First-principles data

Task: estimate the r2SCAN+rVV10 result for rubidium triiodide (Pnma).
Answer: number of 4p electrons per rubidium atom in filled states 6.0, DOS-weighted average of E − E_VBM over occupied Rb 4p states -10.00 eV, number of 5p electrons per iodine atom in filled states 5.2 and DOS-weighted average of E − E_VBM over occupied I 5p states -1.43 eV

Q: What does r2SCAN+rVV10 give for Rb2PbZrSe4 (P2/m)?
A: The number of 4p electrons per selenium atom in filled states is 4.8 and the DOS-weighted average of E − E_VBM over occupied Se 4p states is -2.47 eV.

Q: What does r2SCAN+rVV10 give for Na3OsBr8 (C222)?
A: The number of 5d electrons per osmium atom in filled states is 6.1, the occupied Os 5d band centre relative to EF is -4.17 eV, the number of 4p electrons per bromine atom in filled states is 5.4 and the occupied Br 4p band centre relative to EF is -2.18 eV.

Q: What does r2SCAN+rVV10 give for UCl3·6H2O (P2/c)?
A: The number of 6d electrons per uranium atom in filled states is 1.1, the DOS-weighted average of E − E_VBM over occupied U 6d states is -7.04 eV, the number of 5f electrons per uranium atom in filled states is 3.2, the DOS-weighted average of E − E_VBM over occupied U 5f states is -0.04 eV, the number of 2p electrons per oxygen atom in filled states is 4.9 and the DOS-weighted average of E − E_VBM over occupied O 2p states is -7.89 eV.

Task: estimate the r2SCAN meta-GGA result for SrNiPdGa (R3m).
Answer: number of 4p electrons per gallium atom in filled states 2.6 and occupied Ga 4p band centre relative to EF -2.76 eV

Task: estimate the r2SCAN meta-GGA result for Mg2CuGa6 (C2/m).
Answer: number of 3d electrons per copper atom in filled states 9.7, occupied Cu 3d band centre relative to EF -3.82 eV, number of 4s electrons per gallium atom in filled states 1.2, occupied Ga 4s band centre relative to EF -6.27 eV, number of 4p electrons per gallium atom in filled states 2.4 and occupied Ga 4p band centre relative to EF -3.99 eV

Q: What does r2SCAN meta-GGA give for Sc3RhPdGa3Ge (P-6)?
A: The number of 3d electrons per scandium atom in filled states is 1.8, the occupied Sc 3d band centre relative to EF is -2.12 eV, the number of 4d electrons per rhodium atom in filled states is 8.4, the occupied Rh 4d band centre relative to EF is -2.69 eV, the number of 4d electrons per palladium atom in filled states is 9.2 and the occupied Pd 4d band centre relative to EF is -3.86 eV.

Task: estimate the r2SCAN+U+rVV10 result for CsCuMn2I8 (P-3).
Answer: number of 5p electrons per cesium atom in filled states 6.0, occupied Cs 5p band centre relative to EF -7.49 eV, number of 3d electrons per copper atom in filled states 9.5, occupied Cu 3d band centre relative to EF -2.79 eV, number of 3d electrons per manganese atom in filled states 5.3 and occupied Mn 3d band centre relative to EF -3.91 eV